Calculations on a Si dangling bond (backed by three O) with added F (charge 0; 3.9 Å into the amorphous SiO2 from the interface; nearest its centre are Si at 0.8 Å, F at 0.8 Å and O at 2.0 Å) in a stack of Si(001)–SiO₂ interface model 3 with PBEsol on HSE06 geometries (remark: atoms' shifts narrowly missed their lab check; one small model of the interface) yield a change in initial-state Si 2p binding energy caused by the defect at one atom 0.8 Å from its centre of 0.63 eV, a defect-induced initial-state O 1s binding-energy shift averaged over 3 atoms 2.0 Å from the defect center of 0.14 eV, a change in initial-state Si 2p binding energy caused by the defect at one atom 3.2 Å from its centre of 0.05 eV, a change in initial-state O 1s binding energy caused by the defect at one atom 3.2 Å from its centre of -0.01 eV, a defect-induced initial-state Si 2p binding-energy shift averaged over 2 atoms 3.5 Å from the defect center of 0.06 eV and a change in initial-state O 1s binding energy caused by the defect at one atom 3.7 Å from its centre of -0.06 eV.
With PBEsol on HSE06 geometries, we obtain for an O vacancy (charge 0; 0.9 Å into the amorphous SiO2 from the interface at the Si face (0001) of 4H-SiC; nearest its centre are Si at 1.4 Å, Si at 1.5 Å and O at 2.4 Å) in a stack of N-incorporated SiO₂ on the polar surfaces of 4H-SiC (remark: atoms' shifts narrowly missed their lab check; one small model of the interface) a defect-induced initial-state Si 2p binding-energy shift averaged over 3 atoms 3.5 Å from the defect center of 0.01 eV and a defect-induced initial-state Si 2p binding-energy shift averaged over 2 atoms 3.6 Å from the defect center of 0.01 eV.